DFT-PBEsol gives Pb2HfSnO6 (space group P4/mmm) (remark: doubtful) a harmonic average of the effective mass of holes over crystal directions of 0.511 m_0. AM05 predicts that Sc5InN6 (space group Cmmm) (-1% biaxial strain in the (100) plane) (remark: doubtful: the gap is so narrow that the bands may be inverted) has a harmonic average of the effective mass of holes over crystal directions of 0.331 m_0. DFT (LDA) predicts that MgCd2Zn2Te5 (space group Imm2) (+2% biaxial strain in the (001) plane, other dimensions held) has a harmonic average of the effective mass of holes over crystal directions of 0.194 m_0. DFT-PBEsol predicts that YAl3N4 (space group C2/m) has a harmonic average of the effective mass of holes over crystal directions of 0.520 m_0. GLLB-SC gives LiBaGaP2 (space group I-4m2) a harmonic average of the effective mass of holes over crystal directions of 0.332 m_0. DFT-PBE gives LaLuAl2O6 (space group Pmma) (Pmma order with 67% unlike pairs) (remark: doubtful) a harmonic average of the effective mass of holes over crystal directions of 1.465 m_0. RPBE gives GeSiO4 (space group P21/c) a harmonic average of the effective mass of holes over crystal directions of 1.282 m_0. DFT-PBE predicts that RbKHo2S4 (space group C2/m) (remark: doubtful) has a harmonic average of the effective mass of holes over crystal directions of 1.190 m_0. DFT-PBE gives beta-Zn2V2O7 a harmonic average of the effective mass of holes over crystal directions of 1.891 m_0. TPSS gives Lu2ScAlO6 (space group I4/m) (remark: doubtful) a harmonic average of the effective mass of holes over crystal directions of 1.031 m_0. GFN1-xTB (tight binding) gives a two-dimensional crystal of WMoS3Se (+1.6% uniaxial strain in its plane, at right angles to a shortest lattice vector, other dimensions held) a harmonic average of the effective mass of holes over crystal directions of 1.318 m_0, a ΔE vs. the undeformed cell of 2.302 meV/atom and a uniaxial stress as force per unit width (positive for tension) of 1.478 N/m. DFT-PBE gives Sc2GaN3 (space group P-3m1) (on the lattice of Sc2AlN3) a harmonic average of the effective mass of holes over crystal directions of 0.568 m_0, a VRH shear modulus G of 126.9 GPa, a Young's modulus E in the Hill approximation of 322.8 GPa, a single-crystal elastic constant C11 of 451.7 GPa and a single-crystal elastic constant C12 of 149.6 GPa. DFT (LDA) predicts that Mo4Se3S5 (space group Cm) (-3.6% biaxial strain in the (100) plane) has a harmonic average of the effective mass of holes over crystal directions of 1.119 m_0. DFT-PBE gives HfWO5 (space group I4mm) (remark: doubtful) a harmonic average of the effective mass of holes over crystal directions of 1.546 m_0. DFT-r2SCAN gives β-Sn3N4 (space group P63/m) (remark: doubtful) a harmonic average of the effective mass of holes over crystal directions of 2.686 m_0. PBE+D3 predicts that MgHgZn3Te5 (space group R3m) has a harmonic average of the effective mass of holes over crystal directions of 0.197 m_0.